Calculated properties

Calculations on an oxygen interstitial complexed with an oxygen interstitial in ferroelectric orthorhombic HfO₂ (charge +1, spin 1/2, about C1 symmetry, nucleus: O with 3 Hf at 2.06 to 2.18 Å, 3.36 Å from the atom with the most spin) with r²SCAN on HSE06 geometries (remark: this charge is never the stable one; the electron may be partly the host's own; in a test radical the isotropic part was over 25% off the all-electron value) yield an isotropic hyperfine parameter a for ¹⁷O of -4.73 MHz and a uniaxial hyperfine constant b of the oxygen-17 nucleus (A∥ = a + 2b) of -4.08 MHz. Calculations on La on Hf's site next to N on O's site in HfZrO4 (space group Pc) (polar orthorhombic phase, Hf and Zr in alternate (001) planes, charge +1, spin 1/2, on the O site with 2 Hf and 2 Zr at a mean 2.19 Å, about C1 symmetry, nucleus: O with 2 Zr at 2.15 to 2.36 Å and 2 Hf at 2.18 to 2.33 Å, 2.57 Å from the atom with the most spin) with r²SCAN on HSE06 geometries (remark: this charge is never the stable one; in a test radical the isotropic part was over 25% off the all-electron value) yield an isotropic hyperfine parameter a for ¹⁷O of -15.0 MHz and a uniaxial hyperfine constant b of the oxygen-17 nucleus (A∥ = a + 2b) of -7.31 MHz. Calculations on Ga on Ge's site next to Ga on Ge's site in rutile GeO2 (space group P42/mnm) (charge 0, spin 1, about Cs symmetry, nucleus: O with 3 Ge at 1.89 to 1.90 Å, 2.61 Å from the atom with the most spin, mean of 2 alike) with r²SCAN on HSE06 geometries (remark: in a test radical the isotropic part was over 25% off the all-electron value) yield an isotropic hyperfine parameter a for ¹⁷O of -3.08 MHz and a uniaxial hyperfine constant b of the oxygen-17 nucleus (A∥ = a + 2b) of -3.75 MHz. With r²SCAN on HSE06 geometries, we obtain for a nitrogen substitutional on oxygen complexed with a sodium interstitial in α-quartz SiO₂ (charge +1, spin 1/2, about C1 symmetry, nucleus: O with 2 Si at 1.59 to 1.62 Å, 2.74 Å from the atom with the most spin) (remark: in a test radical the isotropic part was over 25% off the all-electron value) an isotropic hyperfine parameter a for ¹⁷O of -1.45 MHz and a uniaxial hyperfine constant b of the oxygen-17 nucleus (A∥ = a + 2b) of -2.96 MHz. Calculations on an iridium interstitial in alpha-Al₂O₃ (space group R3̄c) (charge -2, spin 1/2, about C1 symmetry, nucleus: O with 3 Al at 1.81 to 1.92 Å and 1 Ir at 2.31 Å, part of the defect, 2.31 Å from the atom with the most spin) with PBEsol on HSE06 geometries (remark: a lower, rearranged state exists) yield an isotropic hyperfine parameter a for ¹⁷O of -96.1 MHz, a uniaxial hyperfine constant b of the oxygen-17 nucleus (A∥ = a + 2b) of -28.0 MHz, a ¹⁷O nuclear quadrupole coupling e²Qq/h of -3.92 MHz and an atomic spin population (Voronoi partitioning) of 0.173 electrons. With r²SCAN on HSE06 geometries, we obtain for a chromium substitutional on zirconium in monoclinic ZrO₂ (charge +1, spin 1/2, about C1 symmetry, nucleus: O with 1 Cr at 1.62 Å and 2 Zr at 2.43 to 2.58 Å, 1.62 Å from the atom with the most spin) (remark: in a test radical the isotropic part was over 25% off the all-electron value) an isotropic hyperfine parameter a for ¹⁷O of 16.0 MHz and a uniaxial hyperfine constant b of the oxygen-17 nucleus (A∥ = a + 2b) of -5.82 MHz. With r²SCAN on HSE06 geometries, we obtain for La on Zr's site next to a vacancy of O in ZrSiO4 (space group I41/amd) (charge -2, spin 1/2, about Cs symmetry, nucleus: O with 1 Si at 1.69 Å and 2 Zr at 2.11 to 2.32 Å, 2.32 Å from the atom with the most spin) (remark: in a test radical the isotropic part was over 25% off the all-electron value) an isotropic hyperfine parameter a for ¹⁷O of 9.68 MHz and a uniaxial hyperfine constant b of the oxygen-17 nucleus (A∥ = a + 2b) of 0.78 MHz. Calculations on a boron substitutional on magnesium complexed with a titanium substitutional on magnesium in B1 MgO (charge +1, spin 1, about C1 symmetry, nucleus: O with 5 Mg at 2.09 to 2.13 Å and 1 Ti at 2.13 Å, 2.13 Å from the atom with the most spin) with DD-PBE0 on HSE06 geometries yield an isotropic hyperfine parameter a for ¹⁷O of 0.62 MHz, a uniaxial hyperfine constant b of the oxygen-17 nucleus (A∥ = a + 2b) of -2.18 MHz, a ¹⁷O nuclear quadrupole coupling e²Qq/h of 0.51 MHz and an atomic spin population (Voronoi partitioning) of 0.035 electrons.